Computed values

According to vdW-DF2, Fe9 Pd1 Pt2 in P4/mmm, #123 (remark: doubtful: it includes the strain energy of another functional's geometry) has a formation energy of 0.10 eV/atom.
According to LAK, Ti2PtNiSi2 in R3m has a formation energy of -0.82 eV/atom.